Relaxed structures from a DFT study of these cases:
- RuO4 adsorbed on aminated monoclinic HfO2(001), with 3.8 bridging NH2 and 3.8 bridging OH per nm²
- the reaction N-H* + RuO4 → N-RuO3(OH)* (with one of the surface's N pulled off it and onto the Ru in the product's settled form) on aminated monoclinic HfO2(001), with 3.8 bridging NH2 and 3.8 bridging OH per nm²

They can include metastable forms and reference structures, such as a clean host or a free molecule. Learned potentials proposed many of the starting structures, and made any amorphous part.

A slab (H24Hf32N8O68Ru), relaxed in r2SCAN+rVV10 with the first 40 atoms held:
133
Lattice="10.179 0 0 0 10.3684 0 0 0 30" pbc="T T F"
H 4.284 1.05 6.001
H 9.374 1.047 6
H 4.287 6.232 6
H 9.374 6.232 6.001
H 3.098 2.048 6.49
H 8.188 2.046 6.488
H 3.101 7.232 6.486
H 8.187 7.23 6.488
N 3.767 1.36 6.815
N 8.857 1.359 6.814
N 3.769 6.544 6.813
N 8.856 6.543 6.814
O 4.429 3.962 7.258
O 9.518 3.962 7.258
O 4.428 9.146 7.258
O 9.518 9.146 7.258
H 0.518 0.019 7.366
H 5.608 0.019 7.366
H 0.519 5.203 7.366
H 5.607 5.203 7.37
O 1.145 0.739 7.639
O 6.234 0.739 7.64
O 1.146 5.924 7.638
O 6.234 5.924 7.642
Hf 2.993 4.974 8.156
Hf 8.082 4.974 8.157
Hf 2.992 10.158 8.157
Hf 8.082 10.158 8.157
Hf 5.071 2.412 8.382
Hf 10.161 2.412 8.382
Hf 5.071 7.597 8.382
Hf 10.16 7.596 8.382
O 1.775 3.385 8.637
O 6.864 3.384 8.637
O 1.775 8.568 8.637
O 6.864 8.569 8.637
O 3.574 1.24 9.471
O 8.664 1.239 9.47
O 3.574 6.424 9.47
O 8.663 6.423 9.471
O 4.039 3.897 9.772
O 9.128 3.897 9.773
O 4.04 9.082 9.774
O 9.126 9.08 9.778
O 0.782 1.69 10.327
O 5.872 1.689 10.329
O 0.782 6.874 10.326
O 5.871 6.875 10.328
Hf 2.465 2.774 10.655
Hf 7.554 2.776 10.656
Hf 2.464 7.96 10.654
Hf 7.551 7.962 10.66
Hf 4.703 0.221 11.113
Hf 9.787 0.223 11.11
Hf 4.697 5.406 11.107
Hf 9.785 5.408 11.109
O 1.318 4.299 11.364
O 6.408 4.298 11.368
O 1.323 9.487 11.362
O 6.414 9.486 11.377
O 3.13 1.332 12.05
O 3.129 6.517 12.042
O 8.215 6.52 12.049
O 8.216 1.333 12.051
O 3.621 3.837 12.326
O 8.711 3.84 12.327
O 3.628 9.023 12.326
O 8.716 9.028 12.343
O 0.342 0.868 13.011
O 5.432 0.867 13.022
O 0.335 6.052 13.01
O 5.431 6.053 13.009
Hf 2.053 4.949 13.26
Hf 7.147 4.95 13.267
Hf 2.054 10.128 13.265
Hf 7.157 10.139 13.286
Hf 4.277 2.396 13.718
Hf 9.375 2.398 13.718
Hf 4.297 7.588 13.713
Hf 9.375 7.587 13.727
O 0.888 3.472 14.032
O 5.969 3.471 14.032
O 0.908 8.626 14.009
O 5.999 8.645 14.032
O 2.694 1.273 14.618
O 7.802 1.284 14.626
O 2.723 6.458 14.6
O 7.795 6.463 14.616
O 3.18 3.937 14.893
O 8.27 3.943 14.893
O 3.196 9.124 14.891
O 8.291 9.138 14.939
O 10.049 1.823 15.729
O 4.972 6.996 15.744
O 10.064 6.976 15.74
O 4.931 1.825 15.753
Hf 1.676 2.755 15.979
Hf 6.745 2.76 15.973
Hf 1.692 7.915 15.963
Hf 6.77 7.949 15.986
Hf 3.737 0.205 16.231
Hf 3.76 5.39 16.214
Hf 8.84 5.391 16.225
Hf 8.842 0.245 16.291
O 0.536 9.591 16.623
O 0.52 4.435 16.704
O 5.618 4.46 16.701
O 5.601 9.63 16.679
H 1.145 10.305 16.943
H 1.146 5.15 16.998
H 6.241 5.175 17
H 6.22 10.367 16.959
O 7.303 1.205 17.12
O 2.323 6.383 17.129
O 7.419 6.42 17.146
O 2.28 1.207 17.154
N 2.997 3.805 17.543
N 8.067 3.8 17.541
N 2.99 8.976 17.536
N 8.061 9.004 17.601
H 8.742 3.104 17.837
H 3.675 8.291 17.834
H 3.67 3.118 17.863
H 8.728 8.315 17.93
O 9.685 1.014 18.392
H 2.494 4.116 18.365
H 7.554 4.079 18.369
H 2.473 9.242 18.366
H 7.526 9.304 18.409
O 1.268 2.702 19.735
Ru 0.474 1.217 19.783
O 1.566 10.314 19.945
O 9.624 1.215 21.116

A slab (H24Hf32N8O68Ru), relaxed in r2SCAN+rVV10 with the first 40 atoms held:
133
Lattice="10.179 0 0 0 10.3684 0 0 0 30" pbc="T T F"
H 4.284 1.05 6.001
H 9.374 1.047 6
H 4.287 6.232 6
H 9.374 6.232 6.001
H 3.098 2.048 6.49
H 8.188 2.046 6.488
H 3.101 7.232 6.486
H 8.187 7.23 6.488
N 3.767 1.36 6.815
N 8.857 1.359 6.814
N 3.769 6.544 6.813
N 8.856 6.543 6.814
O 4.429 3.962 7.258
O 9.518 3.962 7.258
O 4.428 9.146 7.258
O 9.518 9.146 7.258
H 0.518 0.019 7.366
H 5.608 0.019 7.366
H 0.519 5.203 7.366
H 5.607 5.203 7.37
O 1.145 0.739 7.639
O 6.234 0.739 7.64
O 1.146 5.924 7.638
O 6.234 5.924 7.642
Hf 2.993 4.974 8.156
Hf 8.082 4.974 8.157
Hf 2.992 10.158 8.157
Hf 8.082 10.158 8.157
Hf 5.071 2.412 8.382
Hf 10.161 2.412 8.382
Hf 5.071 7.597 8.382
Hf 10.16 7.596 8.382
O 1.775 3.385 8.637
O 6.864 3.384 8.637
O 1.775 8.568 8.637
O 6.864 8.569 8.637
O 3.574 1.24 9.471
O 8.664 1.239 9.47
O 3.574 6.424 9.47
O 8.663 6.423 9.471
O 4.037 3.897 9.777
O 9.13 3.897 9.774
O 4.038 9.082 9.773
O 9.128 9.081 9.773
O 0.783 1.689 10.326
O 5.872 1.69 10.327
O 0.783 6.872 10.327
O 5.87 6.875 10.328
Hf 2.462 2.778 10.659
Hf 7.554 2.776 10.655
Hf 2.464 7.96 10.657
Hf 7.553 7.959 10.656
Hf 4.696 0.224 11.109
Hf 9.786 0.223 11.108
Hf 4.698 5.407 11.11
Hf 9.792 5.405 11.112
O 1.323 4.299 11.377
O 6.411 4.302 11.363
O 1.318 9.481 11.369
O 6.408 9.484 11.366
O 3.126 1.336 12.048
O 8.218 1.334 12.044
O 8.22 6.517 12.047
O 3.126 6.518 12.051
O 3.626 3.843 12.341
O 8.718 3.839 12.328
O 3.622 9.025 12.327
O 8.711 9.024 12.329
O 0.343 0.872 13.009
O 5.426 0.87 13.012
O 0.343 6.053 13.02
O 5.432 6.053 13.008
Hf 7.145 4.945 13.265
Hf 2.064 4.953 13.284
Hf 2.058 10.135 13.266
Hf 7.143 10.133 13.264
Hf 4.287 2.405 13.726
Hf 9.384 2.403 13.718
Hf 4.287 7.582 13.718
Hf 9.368 7.582 13.717
O 5.994 3.449 14.017
O 0.904 3.464 14.037
O 0.88 8.659 14.034
O 5.979 8.656 14.031
O 2.706 1.28 14.614
O 7.809 1.273 14.606
O 2.708 6.468 14.627
O 7.789 6.457 14.611
O 8.283 3.937 14.893
O 3.201 3.953 14.932
O 3.181 9.128 14.894
O 8.271 9.119 14.9
O 4.97 1.8 15.745
O 4.961 7.002 15.72
O 10.032 7.005 15.749
O 10.058 1.812 15.75
Hf 6.778 2.737 15.971
Hf 1.683 2.762 15.988
Hf 6.766 7.936 15.984
Hf 1.657 7.951 15.973
Hf 3.75 0.21 16.223
Hf 8.845 0.205 16.223
Hf 8.835 5.388 16.226
Hf 3.753 5.427 16.279
O 5.625 4.423 16.638
O 0.517 4.445 16.687
O 0.527 9.642 16.705
O 5.607 9.623 16.699
H 6.239 5.14 16.947
H 1.133 5.176 16.978
H 6.232 10.339 16.993
H 1.149 10.36 16.998
O 2.326 1.229 17.145
O 7.405 1.205 17.133
O 2.228 6.398 17.131
O 7.391 6.394 17.14
N 8.08 3.799 17.543
N 2.978 8.986 17.543
N 2.976 3.822 17.594
N 8.074 8.992 17.554
H 8.757 3.11 17.848
H 3.627 3.111 17.911
H 3.663 8.305 17.851
H 8.741 8.301 17.876
H 2.416 4.085 18.397
H 7.549 4.062 18.366
O 4.608 6.305 18.372
H 2.461 9.273 18.367
H 7.56 9.301 18.372
O 5.814 4.251 19.768
Ru 4.883 5.646 19.92
O 3.399 5.27 20.622
O 5.674 6.781 20.874

A slab (H24Hf32N8O68Ru), relaxed in r2SCAN+rVV10 with the first 40 atoms held:
133
Lattice="10.179 0 0 0 10.3684 0 0 0 30" pbc="T T F"
H 4.284 1.05 6.001
H 9.374 1.047 6
H 4.287 6.232 6
H 9.374 6.232 6.001
H 3.098 2.048 6.49
H 8.188 2.046 6.488
H 3.101 7.232 6.486
H 8.187 7.23 6.488
N 3.767 1.36 6.815
N 8.857 1.359 6.814
N 3.769 6.544 6.813
N 8.856 6.543 6.814
O 4.429 3.962 7.258
O 9.518 3.962 7.258
O 4.428 9.146 7.258
O 9.518 9.146 7.258
H 0.518 0.019 7.366
H 5.608 0.019 7.366
H 0.519 5.203 7.366
H 5.607 5.203 7.37
O 1.145 0.739 7.639
O 6.234 0.739 7.64
O 1.146 5.924 7.638
O 6.234 5.924 7.642
Hf 2.993 4.974 8.156
Hf 8.082 4.974 8.157
Hf 2.992 10.158 8.157
Hf 8.082 10.158 8.157
Hf 5.071 2.412 8.382
Hf 10.161 2.412 8.382
Hf 5.071 7.597 8.382
Hf 10.16 7.596 8.382
O 1.775 3.385 8.637
O 6.864 3.384 8.637
O 1.775 8.568 8.637
O 6.864 8.569 8.637
O 3.574 1.24 9.471
O 8.664 1.239 9.47
O 3.574 6.424 9.47
O 8.663 6.423 9.471
O 4.038 3.897 9.775
O 9.128 3.897 9.774
O 4.039 9.083 9.773
O 9.128 9.081 9.774
O 0.782 1.691 10.329
O 5.872 1.69 10.327
O 0.781 6.875 10.329
O 5.871 6.874 10.328
Hf 2.464 2.775 10.658
Hf 7.553 2.775 10.656
Hf 2.464 7.961 10.656
Hf 7.553 7.961 10.657
Hf 4.697 0.224 11.111
Hf 9.788 0.222 11.11
Hf 4.697 5.407 11.11
Hf 9.787 5.406 11.11
O 1.321 4.299 11.369
O 6.408 4.297 11.37
O 1.323 9.488 11.365
O 6.409 9.485 11.369
O 8.218 1.334 12.046
O 3.128 6.517 12.044
O 8.218 6.517 12.046
O 3.126 1.333 12.052
O 3.625 3.838 12.334
O 8.714 3.839 12.33
O 3.626 9.025 12.327
O 8.714 9.024 12.329
O 0.337 0.864 13.017
O 5.428 0.871 13.017
O 0.337 6.046 13.016
O 5.431 6.054 13.013
Hf 2.055 4.945 13.269
Hf 7.145 4.947 13.268
Hf 2.059 10.136 13.269
Hf 7.148 10.136 13.268
Hf 4.285 2.401 13.73
Hf 9.378 2.402 13.72
Hf 4.292 7.589 13.715
Hf 9.377 7.586 13.717
O 0.899 3.457 14.033
O 5.976 3.471 14.041
O 0.904 8.639 14.015
O 5.986 8.652 14.031
O 2.704 1.278 14.629
O 7.799 1.28 14.612
O 2.716 6.461 14.604
O 7.797 6.463 14.608
O 3.183 3.937 14.906
O 8.277 3.939 14.898
O 3.195 9.129 14.892
O 8.281 9.127 14.899
O 10.049 7.011 15.746
O 4.96 1.818 15.762
O 10.052 1.821 15.754
O 4.965 7.006 15.751
Hf 1.67 2.763 16
Hf 6.771 2.76 15.992
Hf 1.685 7.934 15.968
Hf 6.774 7.946 15.986
Hf 3.756 0.206 16.232
Hf 8.843 0.216 16.226
Hf 3.758 5.399 16.217
Hf 8.839 5.402 16.22
O 0.535 4.478 16.645
O 5.614 4.455 16.699
O 0.536 9.631 16.651
O 5.621 9.64 16.688
H 1.154 5.196 16.953
H 6.236 5.173 16.994
H 1.155 10.339 16.968
H 6.241 10.36 16.985
O 7.406 1.226 17.139
O 2.315 6.401 17.128
O 7.405 6.415 17.136
O 2.311 1.209 17.165
N 3.002 8.981 17.536
N 2.979 3.83 17.561
N 8.076 3.829 17.551
N 8.084 9.013 17.56
H 3.681 8.288 17.828
H 8.75 3.146 17.878
H 3.662 3.17 17.915
H 8.751 8.322 17.882
H 7.56 4.137 18.367
H 2.477 4.195 18.363
H 2.46 9.218 18.36
H 7.564 9.316 18.375
O 0.493 2.502 18.857
O 1.049 10.218 19.531
Ru 1.357 1.471 19.885
O 3.004 1.819 19.868
O 0.804 1.754 21.447

A slab (H24Hf32N8O68Ru), relaxed in r2SCAN+rVV10 with the first 40 atoms held:
133
Lattice="10.179 0 0 0 10.3684 0 0 0 30" pbc="T T F"
H 4.284 1.05 6.001
H 9.374 1.047 6
H 4.287 6.232 6
H 9.374 6.232 6.001
H 3.098 2.048 6.49
H 8.188 2.046 6.488
H 3.101 7.232 6.486
H 8.187 7.23 6.488
N 3.767 1.36 6.815
N 8.857 1.359 6.814
N 3.769 6.544 6.813
N 8.856 6.543 6.814
O 4.429 3.962 7.258
O 9.518 3.962 7.258
O 4.428 9.146 7.258
O 9.518 9.146 7.258
H 0.518 0.019 7.366
H 5.608 0.019 7.366
H 0.519 5.203 7.366
H 5.607 5.203 7.37
O 1.145 0.739 7.639
O 6.234 0.739 7.64
O 1.146 5.924 7.638
O 6.234 5.924 7.642
Hf 2.993 4.974 8.156
Hf 8.082 4.974 8.157
Hf 2.992 10.158 8.157
Hf 8.082 10.158 8.157
Hf 5.071 2.412 8.382
Hf 10.161 2.412 8.382
Hf 5.071 7.597 8.382
Hf 10.16 7.596 8.382
O 1.775 3.385 8.637
O 6.864 3.384 8.637
O 1.775 8.568 8.637
O 6.864 8.569 8.637
O 3.574 1.24 9.471
O 8.664 1.239 9.47
O 3.574 6.424 9.47
O 8.663 6.423 9.471
O 4.038 3.897 9.773
O 9.128 3.897 9.773
O 4.04 9.082 9.774
O 9.126 9.08 9.777
O 0.782 1.69 10.327
O 5.873 1.688 10.328
O 0.782 6.874 10.326
O 5.871 6.874 10.327
Hf 2.464 2.775 10.655
Hf 7.554 2.776 10.657
Hf 2.464 7.96 10.655
Hf 7.551 7.962 10.659
Hf 4.702 0.221 11.112
Hf 9.787 0.223 11.11
Hf 4.697 5.407 11.108
Hf 9.786 5.408 11.109
O 1.319 4.3 11.366
O 6.407 4.298 11.369
O 1.322 9.485 11.364
O 6.412 9.484 11.377
O 3.13 1.332 12.047
O 3.128 6.518 12.044
O 8.215 6.52 12.048
O 8.216 1.333 12.052
O 3.621 3.839 12.329
O 8.712 3.841 12.327
O 3.628 9.023 12.329
O 8.715 9.027 12.34
O 0.342 0.869 13.008
O 5.432 0.869 13.019
O 0.337 6.054 13.012
O 5.432 6.056 13.009
Hf 2.053 4.949 13.264
Hf 7.147 4.951 13.265
Hf 2.055 10.128 13.265
Hf 7.154 10.137 13.283
Hf 4.278 2.397 13.717
Hf 9.376 2.398 13.719
Hf 4.294 7.586 13.718
Hf 9.376 7.589 13.725
O 0.889 3.471 14.031
O 5.969 3.474 14.034
O 0.904 8.634 14.018
O 5.993 8.649 14.037
O 2.7 1.273 14.611
O 7.796 1.283 14.628
O 2.718 6.457 14.606
O 7.796 6.464 14.613
O 3.182 3.935 14.9
O 8.27 3.943 14.894
O 3.193 9.12 14.895
O 8.29 9.137 14.93
O 4.943 1.82 15.749
O 10.05 1.817 15.72
O 4.968 6.995 15.75
O 10.059 6.985 15.745
Hf 1.677 2.752 15.984
Hf 6.747 2.766 15.973
Hf 1.688 7.921 15.972
Hf 6.772 7.946 15.986
Hf 3.745 0.204 16.227
Hf 3.755 5.389 16.223
Hf 8.84 5.393 16.222
Hf 8.842 0.243 16.278
O 0.534 9.608 16.64
O 0.517 4.438 16.7
O 5.616 4.457 16.704
O 5.606 9.627 16.689
H 1.142 5.155 16.993
H 6.239 5.175 16.996
H 1.147 10.325 16.95
H 6.222 10.358 16.981
O 2.304 1.211 17.14
O 7.319 1.214 17.133
O 2.316 6.39 17.134
O 7.414 6.411 17.144
N 8.068 3.802 17.544
N 2.987 8.985 17.546
N 2.985 3.809 17.555
N 8.066 9.004 17.591
H 3.651 3.117 17.876
H 8.754 3.122 17.853
H 3.662 8.296 17.854
H 8.713 8.289 17.906
O 9.699 1.126 18.377
H 2.471 4.118 18.372
H 7.551 4.09 18.367
H 2.455 9.252 18.366
H 7.5 9.261 18.393
O 0.648 9.394 19.773
Ru 9.889 0.417 19.916
O 8.369 0.026 20.529
O 0.452 1.519 20.945

A slab (H24Hf32N8O68Ru), relaxed in r2SCAN+rVV10 with the first 40 atoms held:
133
Lattice="10.179 0 0 0 10.3684 0 0 0 30" pbc="T T F"
H 4.284 1.05 6.001
H 9.374 1.047 6
H 4.287 6.232 6
H 9.374 6.232 6.001
H 3.098 2.048 6.49
H 8.188 2.046 6.488
H 3.101 7.232 6.486
H 8.187 7.23 6.488
N 3.767 1.36 6.815
N 8.857 1.359 6.814
N 3.769 6.544 6.813
N 8.856 6.543 6.814
O 4.429 3.962 7.258
O 9.518 3.962 7.258
O 4.428 9.146 7.258
O 9.518 9.146 7.258
H 0.518 0.019 7.366
H 5.608 0.019 7.366
H 0.519 5.203 7.366
H 5.607 5.203 7.37
O 1.145 0.739 7.639
O 6.234 0.739 7.64
O 1.146 5.924 7.638
O 6.234 5.924 7.642
Hf 2.993 4.974 8.156
Hf 8.082 4.974 8.157
Hf 2.992 10.158 8.157
Hf 8.082 10.158 8.157
Hf 5.071 2.412 8.382
Hf 10.161 2.412 8.382
Hf 5.071 7.597 8.382
Hf 10.16 7.596 8.382
O 1.775 3.385 8.637
O 6.864 3.384 8.637
O 1.775 8.568 8.637
O 6.864 8.569 8.637
O 3.574 1.24 9.471
O 8.664 1.239 9.47
O 3.574 6.424 9.47
O 8.663 6.423 9.471
O 4.039 3.896 9.77
O 9.128 3.895 9.772
O 4.044 9.084 9.768
O 9.127 9.082 9.778
O 0.776 1.695 10.333
O 5.868 1.7 10.336
O 0.781 6.878 10.327
O 5.868 6.884 10.338
Hf 2.466 7.962 10.649
Hf 2.465 2.772 10.652
Hf 7.556 2.775 10.658
Hf 7.551 7.968 10.664
Hf 4.707 0.219 11.11
Hf 9.783 0.224 11.115
Hf 4.7 5.401 11.104
Hf 9.787 5.407 11.105
O 1.327 9.501 11.346
O 1.322 4.3 11.358
O 6.416 4.3 11.363
O 6.433 9.514 11.358
O 3.135 1.332 12.046
O 3.132 6.518 12.037
O 8.209 1.337 12.068
O 8.215 6.52 12.051
O 3.622 3.834 12.322
O 8.714 3.838 12.33
O 3.634 9.022 12.306
O 8.72 9.033 12.344
O 5.424 0.846 13.044
O 0.333 0.863 13.025
O 0.335 6.039 13.001
O 5.416 6.014 13.013
Hf 2.055 10.125 13.25
Hf 2.053 4.946 13.255
Hf 7.152 4.951 13.266
Hf 7.159 10.135 13.293
Hf 4.277 2.4 13.714
Hf 9.37 2.405 13.731
Hf 4.306 7.584 13.686
Hf 9.383 7.58 13.718
O 6.063 8.557 13.93
O 0.884 3.472 14.034
O 5.982 3.459 14.034
O 0.926 8.599 13.962
O 2.689 1.278 14.601
O 2.737 6.452 14.59
O 7.799 6.454 14.622
O 7.796 1.279 14.671
O 3.179 3.939 14.888
O 8.269 3.951 14.904
O 3.203 9.122 14.857
O 8.315 9.116 14.957
O 4.99 7 15.717
O 10.095 6.957 15.703
O 10.03 1.849 15.751
O 4.909 1.877 15.764
Hf 1.717 7.902 15.929
Hf 1.673 2.772 15.991
Hf 6.739 2.778 15.972
Hf 6.775 7.949 15.952
Hf 3.716 0.233 16.191
Hf 3.773 5.39 16.205
Hf 8.84 5.42 16.239
Hf 8.9 0.238 16.296
O 5.604 9.672 16.345
O 0.577 9.597 16.515
H 6.196 0.036 16.681
O 0.516 4.448 16.725
O 5.65 4.488 16.691
H 1.153 10.308 16.905
H 1.148 5.162 17.005
H 6.257 5.197 17.021
O 2.269 1.225 17.132
O 2.348 6.391 17.119
O 7.233 1.166 17.156
O 7.458 6.494 17.162
N 3.009 3.816 17.54
N 8.065 3.79 17.531
N 3.009 8.996 17.505
O 7.868 9.161 17.573
H 8.794 3.136 17.792
H 3.703 8.324 17.813
H 3.668 3.112 17.852
H 2.521 9.294 18.342
H 7.575 4.019 18.39
H 2.514 4.135 18.365
N 9.418 0.541 18.473
H 10.059 10.216 18.849
H 9.612 1.419 18.943
O 5.751 10.008 18.893
Ru 7.42 10.297 19.077
O 7.449 1.467 19.796
O 8.013 9.274 20.274

A slab (H24Hf32N8O68Ru), relaxed in r2SCAN+rVV10 with the first 40 atoms held:
133
Lattice="10.179 0 0 0 10.3684 0 0 0 30" pbc="T T F"
H 4.284 1.05 6.001
H 9.374 1.047 6
H 4.287 6.232 6
H 9.374 6.232 6.001
H 3.098 2.048 6.49
H 8.188 2.046 6.488
H 3.101 7.232 6.486
H 8.187 7.23 6.488
N 3.767 1.36 6.815
N 8.857 1.359 6.814
N 3.769 6.544 6.813
N 8.856 6.543 6.814
O 4.429 3.962 7.258
O 9.518 3.962 7.258
O 4.428 9.146 7.258
O 9.518 9.146 7.258
H 0.518 0.019 7.366
H 5.608 0.019 7.366
H 0.519 5.203 7.366
H 5.607 5.203 7.37
O 1.145 0.739 7.639
O 6.234 0.739 7.64
O 1.146 5.924 7.638
O 6.234 5.924 7.642
Hf 2.993 4.974 8.156
Hf 8.082 4.974 8.157
Hf 2.992 10.158 8.157
Hf 8.082 10.158 8.157
Hf 5.071 2.412 8.382
Hf 10.161 2.412 8.382
Hf 5.071 7.597 8.382
Hf 10.16 7.596 8.382
O 1.775 3.385 8.637
O 6.864 3.384 8.637
O 1.775 8.568 8.637
O 6.864 8.569 8.637
O 3.574 1.24 9.471
O 8.664 1.239 9.47
O 3.574 6.424 9.47
O 8.663 6.423 9.471
O 4.038 3.897 9.773
O 9.128 3.896 9.772
O 4.036 9.081 9.778
O 9.13 9.082 9.773
O 0.783 1.689 10.328
O 5.871 1.691 10.328
O 0.782 6.874 10.326
O 5.871 6.876 10.328
Hf 2.465 2.776 10.656
Hf 7.554 2.774 10.655
Hf 2.461 7.962 10.66
Hf 7.554 7.961 10.655
Hf 4.698 0.223 11.11
Hf 9.793 0.221 11.113
Hf 4.696 5.409 11.108
Hf 9.787 5.406 11.107
O 1.319 4.298 11.368
O 6.408 4.3 11.364
O 1.324 9.485 11.376
O 6.413 9.489 11.361
O 8.22 1.332 12.049
O 3.125 6.519 12.048
O 8.219 6.517 12.043
O 3.127 1.334 12.051
O 3.622 3.84 12.327
O 8.711 3.838 12.327
O 3.626 9.027 12.343
O 8.718 9.023 12.326
O 0.342 0.867 13.022
O 5.431 0.867 13.012
O 0.342 6.053 13.009
O 5.424 6.05 13.011
Hf 2.057 4.95 13.266
Hf 7.142 4.949 13.261
Hf 2.067 10.139 13.286
Hf 7.144 10.128 13.265
Hf 4.285 2.399 13.718
Hf 9.367 2.396 13.718
Hf 4.286 7.587 13.727
Hf 9.386 7.588 13.713
O 0.879 3.471 14.032
O 5.979 3.47 14.031
O 0.908 8.645 14.031
O 6 8.624 14.006
O 2.712 1.284 14.626
O 7.784 1.273 14.618
O 2.705 6.463 14.615
O 7.813 6.457 14.6
O 3.181 3.943 14.893
O 8.27 3.937 14.893
O 3.201 9.138 14.938
O 8.286 9.124 14.892
O 4.958 1.825 15.732
O 4.974 6.977 15.739
O 10.062 6.995 15.744
O 10.02 1.826 15.752
Hf 1.656 2.761 15.973
Hf 6.766 2.756 15.979
Hf 1.68 7.949 15.985
Hf 6.783 7.915 15.963
Hf 8.827 0.205 16.231
Hf 3.751 5.392 16.223
Hf 8.85 5.389 16.214
Hf 3.752 0.247 16.291
O 5.626 9.591 16.615
O 5.611 4.438 16.701
O 0.53 4.46 16.702
O 0.511 9.63 16.679
H 6.233 10.305 16.939
H 1.152 5.175 17.001
H 6.237 5.153 16.995
H 1.131 10.367 16.959
O 2.212 1.205 17.12
O 2.332 6.421 17.146
O 7.413 6.384 17.129
O 7.369 1.208 17.153
N 2.98 3.8 17.54
N 8.087 3.805 17.543
N 8.077 8.978 17.538
N 2.972 9.003 17.602
H 3.658 3.106 17.834
H 8.759 8.293 17.841
H 8.76 3.117 17.861
H 3.64 8.315 17.93
O 4.587 0.979 18.393
H 2.469 4.078 18.37
H 7.583 4.114 18.366
H 2.438 9.302 18.41
H 7.56 9.251 18.366
O 6.289 2.736 19.722
Ru 5.545 1.226 19.784
O 6.678 10.36 19.96
O 4.512 1.202 21.113

A slab (H24Hf32N8O68Ru), relaxed in r2SCAN+rVV10 with the first 40 atoms held:
133
Lattice="10.179 0 0 0 10.3684 0 0 0 30" pbc="T T F"
H 9.373 1.047 6
H 4.284 1.05 6.001
H 4.287 6.232 6
H 9.374 6.232 6.001
H 3.098 2.048 6.49
H 8.188 2.046 6.488
H 3.101 7.231 6.486
H 8.187 7.23 6.488
N 3.767 1.36 6.815
N 8.857 1.359 6.814
N 3.769 6.543 6.813
N 8.856 6.543 6.814
O 4.429 3.962 7.258
O 9.518 3.962 7.258
O 4.428 9.146 7.258
O 9.518 9.146 7.258
H 0.518 0.019 7.366
H 5.608 0.019 7.365
H 0.519 5.203 7.365
H 5.607 5.203 7.37
O 1.145 0.739 7.639
O 6.234 0.739 7.64
O 1.146 5.925 7.638
O 6.234 5.923 7.642
Hf 2.993 4.974 8.156
Hf 8.082 4.974 8.157
Hf 2.992 10.159 8.157
Hf 8.082 10.158 8.157
Hf 5.071 2.413 8.383
Hf 10.161 2.412 8.382
Hf 5.071 7.597 8.383
Hf 10.16 7.596 8.383
O 1.775 3.385 8.637
O 6.864 3.384 8.637
O 1.775 8.568 8.637
O 6.864 8.569 8.637
O 3.574 1.24 9.471
O 8.664 1.239 9.47
O 3.574 6.424 9.47
O 8.663 6.423 9.471
O 4.037 3.895 9.774
O 9.129 3.895 9.774
O 4.038 9.083 9.776
O 9.125 9.077 9.788
O 0.794 1.667 10.313
O 5.871 1.695 10.331
O 0.793 6.858 10.3
O 5.871 6.881 10.331
Hf 2.458 7.961 10.648
Hf 2.463 2.772 10.656
Hf 7.556 2.777 10.657
Hf 7.548 7.966 10.672
Hf 4.71 0.221 11.114
Hf 9.784 0.226 11.116
Hf 4.701 5.404 11.105
Hf 9.783 5.419 11.103
O 1.303 4.283 11.374
O 6.414 4.302 11.364
O 1.288 9.443 11.408
O 6.428 9.499 11.375
O 3.139 1.333 12.047
O 3.132 6.525 12.034
O 8.216 1.334 12.053
O 8.216 6.522 12.055
O 3.618 3.844 12.33
O 8.716 3.848 12.336
O 3.611 9.031 12.323
O 8.718 9.039 12.385
O 0.369 0.918 12.979
O 5.439 0.86 13.024
O 5.423 6.044 13.008
O 0.375 6.123 12.961
Hf 2.043 4.945 13.263
Hf 7.146 4.95 13.268
Hf 2.047 10.136 13.28
Hf 7.171 10.153 13.306
Hf 4.29 2.396 13.713
Hf 9.383 2.404 13.723
Hf 4.252 7.575 13.683
Hf 9.387 7.577 13.763
O 5.99 3.461 14.023
O 5.988 8.626 13.98
O 0.871 3.511 14.066
O 0.819 8.765 14.167
O 2.709 1.275 14.608
O 7.836 1.294 14.629
O 2.706 6.447 14.588
O 7.777 6.46 14.622
O 3.189 3.918 14.898
O 8.286 3.954 14.921
O 3.179 9.109 14.887
O 8.255 9.131 15.031
O 10.119 6.843 15.648
O 4.967 1.817 15.732
O 10.107 1.754 15.708
O 4.954 6.985 15.698
Hf 6.694 7.949 15.883
Hf 6.774 2.745 15.969
Hf 1.702 2.751 15.999
Hf 1.669 7.94 16.037
Hf 3.75 0.213 16.222
Hf 3.743 5.382 16.204
Hf 8.833 5.403 16.264
Hf 8.926 0.251 16.374
O 5.631 4.479 16.663
O 5.67 9.623 16.667
O 0.488 4.391 16.753
H 6.293 0.017 16.904
H 1.105 5.107 17.043
H 6.215 5.17 17.04
O 0.336 9.242 16.974
O 7.328 1.179 17.105
O 2.335 6.39 17.127
O 2.367 1.248 17.151
O 7.473 6.585 17.168
N 3.09 8.974 17.51
N 3 3.835 17.562
N 8.026 3.813 17.58
H 3.775 8.278 17.779
H 3.647 3.126 17.886
H 8.704 3.141 17.927
H 8.009 8.096 18.032
N 8.141 9.117 17.962
H 0.518 1.023 18.24
O 9.767 0.752 18.37
H 7.475 4.079 18.389
H 2.491 4.158 18.377
H 2.665 9.314 18.366
H 7.485 9.557 18.602
O 0.035 7.454 18.776
Ru 10.048 9.128 18.988
O 1.358 9.764 19.514
O 9.039 9.322 20.33
